When Pd7PbP2 (I4/mmm) (+1.2% biaxial strain in the (001) plane) is calculated with r2SCAN, the εzz (z normal to the (001) plane) is -1.080 %.